## monoclinic Ga$_7$P$_4$As$_3$ in Cm
PET-OMAD-S (machine-learned potential) results
remark: without LO-TO splitting
highest optical phonon frequency at Γ: 363 cm^-1

## W4Ti3 in I4mm
MACE-MPA-0 (machine-learned potential) results
remark: without LO-TO splitting
highest optical phonon frequency at Γ: 234 cm^-1

## tetragonal LaMg$_7$ in P4/mmm, ε$_{biax}$ = +2% in the (001) plane, all other strains zero
SevenNet-l3i5 (machine-learned potential) results
remark: without LO-TO splitting
highest optical phonon frequency at Γ: 197 cm^-1

## orthorhombic HfZrO$_4$ in Pnc2
DFT-PBEsol results
remark: without LO-TO splitting
highest optical phonon frequency at Γ: 773 cm^-1

## Sn3AlN in Pm-3m
PET-OMat-S (machine-learned potential) results
remark: without LO-TO splitting
highest optical phonon frequency at Γ: 107 cm^-1

## cubic BiSnLi in F$\bar{4}$3m
PET-OMat-S (machine-learned potential) results
remark: without LO-TO splitting
highest optical phonon frequency at Γ: 145 cm^-1

## rhombohedral ZrAl$_2$BaO$_6$ in R32
SevenNet-0+D3(BJ) (machine-learned potential) results
remark: without LO-TO splitting
highest optical phonon frequency at Γ: 777 cm^-1

## monoclinic K$_2$Ge$_2$Br$_3$I$_3$ in Cm
PET-OMat-S (machine-learned potential) results
remark: without LO-TO splitting
highest optical phonon frequency at Γ: 214 cm^-1